Calculated properties

When the O_{i}–Ge_{Zr} center in m-ZrO2 (charge -2, on the O site with 3 Zr at 2.05 to 2.16 Å, atom: O with 3 Zr at 2.04 to 2.28 Å and 4 O at 2.42 to 2.61 Å, part of the defect) is calculated with PBEsol ΔSCF on r2SCAN geometries (remark: such values missed their lab check), the O 1s BE shift referenced to the mean over O sites in the pristine host is -1.20 eV.
When the H_{i}–Va_{Si} center in 4H-SiC (#186) (4H polytype, charge -1, C3v symmetry, local vibrational mode: the 2nd highest of 3, a bend or wag of H across its bond to C, 2-fold degenerate) is calculated with r2SCAN meta-GGA (remark: the ground state's spin is unsure), the harmonic wavenumber is 1031 cm⁻¹ and the harmonic frequency from the reduced set of displacements used to compare functionals is 1033 cm⁻¹.
When the point defect Fe_{Hf} in monoclinic HfO2 (#14) (charge +2, spin 3, about C1 symmetry, nucleus: O with 1 Fe at 1.85 Å and 2 Hf at 2.10 Å, 1.85 Å from the atom with the most spin) is calculated with PBEsol on HSE06 geometries (remark: a lower, rearranged state exists; not a gapped ground state in this method), the isotropic ¹⁷O hyperfine constant A_iso is -1.90 MHz, the ¹⁷O dipolar hyperfine coupling T (A∥ = a_iso + 2T) is 2.12 MHz, the oxygen-17 quadrupole coupling constant (QCC) is -3.70 MHz and the local spin population from Voronoi analysis is 0.105 electrons.
When rhombohedral Ni3Se2 (R32) (r2SCAN structure) is calculated with r2SCAN + Boltzmann transport with a constant mean free path (remark: this method missed its lab check; the bands' parts of the mean Hall coefficient nearly cancel, so unequal scattering could change even its sign), the n_H(295 K) from the magnitude of the mean Hall coefficient is 5.56 ×10²² cm⁻³ and the Hall-effect mobility at 295 K per nm of carrier mean free path is 0.618 cm²/Vs.